First-principles data

With G0W0@r²SCAN (with r²SCAN's spin-orbit coupling added), we obtain for In2AlAs3 in Cmc21 a computed G0W0+SOC direct band gap of 1.29 eV and a computed difference between the direct and fundamental band gaps (G0W0+SOC) of 0.00 eV.

Calculations on triclinic Be3F12O16SeTe8 in P1, no. 1 with G0W0@r²SCAN (with r²SCAN's spin-orbit coupling added) yield a computed G0W0+SOC direct band gap of 5.34 eV and a computed difference between the direct and fundamental band gaps (G0W0+SOC) of 0.02 eV.

With G0W0@r²SCAN (with r²SCAN's spin-orbit coupling added), we obtain for orthorhombic bismuth(III) oxide in Cmc2_1, no. 36 a computed G0W0+SOC direct band gap of 4.04 eV and a computed difference between the direct and fundamental band gaps (G0W0+SOC) of 0.25 eV.

With G0W0@r²SCAN (with r²SCAN's spin-orbit coupling added), we obtain for monoclinic MoSeTe in Cm, no. 8 a computed G0W0+SOC direct band gap of 1.33 eV and a computed difference between the direct and fundamental band gaps (G0W0+SOC) of 0.20 eV.

Calculations on tetragonal lead(II) fluoride in I4/mmm, no. 139 with G0W0@r²SCAN (with r²SCAN's spin-orbit coupling added) yield a computed G0W0+SOC direct band gap of 4.98 eV and a computed difference between the direct and fundamental band gaps (G0W0+SOC) of 0.00 eV.

With G0W0@r²SCAN, we obtain for monoclinic BF5OSi in P2_1/m, no. 11 a computed G0W0+SOC direct band gap of 12.72 eV and a computed difference between the direct and fundamental band gaps (G0W0+SOC) of 0.07 eV.

Calculations on guanajuatite (bismuth(III) selenide) with G0W0@r²SCAN (with r²SCAN's spin-orbit coupling added) yield a computed G0W0+SOC direct band gap of 1.08 eV and a computed difference between the direct and fundamental band gaps (G0W0+SOC) of 0.00 eV.

Calculations on monoclinic AlBiO3 in Cc, no. 9 with G0W0@r²SCAN (with r²SCAN's spin-orbit coupling added) yield a computed G0W0+SOC direct band gap of 4.59 eV and a computed difference between the direct and fundamental band gaps (G0W0+SOC) of 0.15 eV.

With G0W0@r²SCAN (with r²SCAN's spin-orbit coupling added), we obtain for ilmenite sodium bismuthate(V) in R-3, no. 148 a computed G0W0+SOC direct band gap of 3.19 eV and a computed difference between the direct and fundamental band gaps (G0W0+SOC) of 0.15 eV.

Calculations on In2Te3 in Cc with G0W0@r²SCAN (with r²SCAN's spin-orbit coupling added) yield a computed G0W0+SOC direct band gap of 1.34 eV and a computed difference between the direct and fundamental band gaps (G0W0+SOC) of 0.00 eV.

Calculations on tellurite (tellurium dioxide) with G0W0@r²SCAN (with r²SCAN's spin-orbit coupling added) yield a computed G0W0+SOC direct band gap of 3.76 eV and a computed difference between the direct and fundamental band gaps (G0W0+SOC) of 0.00 eV.

With G0W0@r²SCAN (with r²SCAN's spin-orbit coupling added), we obtain for trirutile-type magnesium bismuthate a computed G0W0+SOC direct band gap of 1.20 eV and a computed difference between the direct and fundamental band gaps (G0W0+SOC) of 0.00 eV.

Calculations on monoclinic Al3GaN4 in Pm, no. 6 with G0W0@r²SCAN (with r²SCAN's spin-orbit coupling added) yield a computed G0W0+SOC direct band gap of 5.56 eV and a computed difference between the direct and fundamental band gaps (G0W0+SOC) of 0.00 eV.

Calculations on trigonal As2CaLa2Te in P3m1, no. 156 with G0W0@r²SCAN (with r²SCAN's spin-orbit coupling added) yield a computed G0W0+SOC direct band gap of 1.31 eV and a computed difference between the direct and fundamental band gaps (G0W0+SOC) of 0.61 eV.

With G0W0@r²SCAN (with r²SCAN's spin-orbit coupling added), we obtain for orthorhombic Cd2SeTe in Pmc2_1, no. 26 a computed G0W0+SOC direct band gap of 1.49 eV and a computed difference between the direct and fundamental band gaps (G0W0+SOC) of 0.00 eV.

With G0W0@r²SCAN, we obtain for hexagonal vanadium(V) oxide in P-62m, no. 189 a computed G0W0+SOC direct band gap of 1.61 eV and a computed difference between the direct and fundamental band gaps (G0W0+SOC) of 0.55 eV.

With G0W0@r²SCAN (with r²SCAN's spin-orbit coupling added), we obtain for hexagonal CsSbZn in P6_3/mmc, no. 194 a computed G0W0+SOC direct band gap of 1.16 eV and a computed difference between the direct and fundamental band gaps (G0W0+SOC) of 0.08 eV.

With G0W0@r²SCAN (with r²SCAN's spin-orbit coupling added), we obtain for monoclinic BiO5Ta in Cc, no. 9 a computed G0W0+SOC direct band gap of 2.21 eV and a computed difference between the direct and fundamental band gaps (G0W0+SOC) of 0.00 eV.

With G0W0@r²SCAN (with r²SCAN's spin-orbit coupling added), we obtain for orthorhombic C2F5N2Sb in Cmcm, no. 63 a computed G0W0+SOC direct band gap of 9.56 eV and a computed difference between the direct and fundamental band gaps (G0W0+SOC) of 0.01 eV.

Calculations on monoclinic silver niobium oxide in C2/m, no. 12 with G0W0@r²SCAN (with r²SCAN's spin-orbit coupling added) yield a computed G0W0+SOC direct band gap of 3.29 eV and a computed difference between the direct and fundamental band gaps (G0W0+SOC) of 0.02 eV.

With G0W0@r²SCAN (with r²SCAN's spin-orbit coupling added), we obtain for orthorhombic BaHgSnTe4 in Ama2, no. 40 a computed G0W0+SOC direct band gap of 1.39 eV and a computed difference between the direct and fundamental band gaps (G0W0+SOC) of 0.17 eV.

With G0W0@r²SCAN, we obtain for rhombohedral beryllium silicon nitride in R32, no. 155 a computed G0W0+SOC direct band gap of 5.76 eV and a computed difference between the direct and fundamental band gaps (G0W0+SOC) of 0.00 eV.

Calculations on monoclinic bismuth diselenide in C2/m, no. 12 with G0W0@r²SCAN (with r²SCAN's spin-orbit coupling added) yield a computed G0W0+SOC direct band gap of 1.15 eV and a computed difference between the direct and fundamental band gaps (G0W0+SOC) of 0.04 eV.

With G0W0@r²SCAN (with r²SCAN's spin-orbit coupling added), we obtain for monoclinic Cl2Pb3Se2 in C2/m, no. 12 a computed G0W0+SOC direct band gap of 1.64 eV and a computed difference between the direct and fundamental band gaps (G0W0+SOC) of 0.00 eV.